Simulation summary

At the DFT (r2SCAN) level, the lithium rhenium oxide Li$_{5}$ReO$_{6}$ in C2/m, No. 12 shows a net magnetic moment μ of 0.00 Bohr magnetons per atom. At the DFT (r2SCAN) level, the ytterbium indium nitride Yb$_{3}$InN in Pm$\bar{3}$m, No. 221 (remark: the magnetic order is undecided) shows a net magnetic moment μ of 0.00 Bohr magnetons per atom. According to r2SCAN+rVV10, RbCu$_{4}$SeS$_{2}$ in Cmcm, No. 63 has a net magnetic moment μ of 0.00 Bohr magnetons per atom. At the DFT (LDA) level, Cs$_{2}$PdSn$_{6}$ intermetallic in P$\bar{6}$2m, No. 189 shows a net magnetic moment μ of 0.00 Bohr magnetons per atom. According to r2SCAN+rVV10, the tantalum germanide TaGe$_{2}$ in P6$_{2}$22, No. 180 has a net magnetic moment μ of 0.00 Bohr magnetons per atom. According to DFT (r2SCAN), shandite-type Ni3Pb2Se2 in R-3m (remark: the magnetic order is undecided) has a net magnetic moment μ of 0.04 Bohr magnetons per atom. According to DFT (r2SCAN), the calcium gallium iodide Ca$_{2}$Ga$_{2}$I in P6$_{3}$/mmc, No. 194 has a net magnetic moment μ of 0.00 Bohr magnetons per atom. According to DFT (r2SCAN), BaPd$_{2}$Sn intermetallic in P6$_{3}$/mmc, No. 194 has a net magnetic moment μ of 0.00 Bohr magnetons per atom. According to r2SCAN+rVV10, BeB$_{2}$Te$_{4}$ in I$\bar{4}$, No. 82 has a net magnetic moment μ of 0.00 Bohr magnetons per atom. At the DFT (r2SCAN) level, the sodium copper phosphide NaCuP in P6$_{3}$/mmc, No. 194 (remark: the magnetic order is undecided) shows a net magnetic moment μ of 0.07 Bohr magnetons per atom. At the r2SCAN+rVV10 level, Na$_{3}$AgSn intermetallic in P$\bar{6}$m2, No. 187 shows a net magnetic moment μ of 0.00 Bohr magnetons per atom. According to HSE06+D3, Bi(NH$_{3}$)$_{2}$I$_{3}$ in C2/m, No. 12 has a net magnetic moment μ of 0.00 Bohr magnetons per atom. At the DFT (r2SCAN) level, Li$_{2}$Th(CN$_{2}$)$_{3}$ in P6$_{3}$22, No. 182 shows a net magnetic moment μ of 0.00 Bohr magnetons per atom. At the DFT (r2SCAN) level, the hafnium tin oxide HfSnO$_{4}$ in P2$_{1}$2$_{1}$2, No. 18 shows a net magnetic moment μ of 0.00 Bohr magnetons per atom. At the DFT (r2SCAN) level, CaIn6Sn2 in Fmmm shows a net magnetic moment μ of 0.00 Bohr magnetons per atom. According to DFT (r2SCAN), the zirconium titanium oxide ZrTi$_{2}$O$_{6}$ in P4$_{2}$/mnm, No. 136 has a net magnetic moment μ of 0.00 Bohr magnetons per atom. According to r2SCAN+rVV10, Ca$_{4}$YO$_{4}$N in I4/mmm, No. 139 has a net magnetic moment μ of 0.00 Bohr magnetons per atom. At the DFT (r2SCAN) level, RbPd$_{2}$Bi$_{2}$ intermetallic in I4/mmm, No. 139 shows a net magnetic moment μ of 0.00 Bohr magnetons per atom. At the r2SCAN+rVV10 level, Sn$_{2}$SiO$_{4}$ in Cmcm, No. 63 shows a net magnetic moment μ of 0.00 Bohr magnetons per atom. According to r2SCAN+rVV10, the lithium tin arsenide LiSn$_{2}$As$_{2}$ in R$\bar{3}$m, No. 166 has a net magnetic moment μ of 0.00 Bohr magnetons per atom. At the r2SCAN+rVV10 level, InGeTe in P$\bar{3}$m1, No. 164 shows a net magnetic moment μ of 0.00 Bohr magnetons per atom. At the DFT (r2SCAN) level, LiZn$_{2}$Al intermetallic in P$\bar{6}$m2, No. 187 shows a net magnetic moment μ of 0.00 Bohr magnetons per atom. At the r2SCAN+rVV10 level, alpha-La$_{2}$S$_{3}$ shows a net magnetic moment μ of 0.00 Bohr magnetons per atom. According to r2SCAN+rVV10, NHF₆ in R3m, #160 has a net magnetic moment μ of 0.00 Bohr magnetons per atom.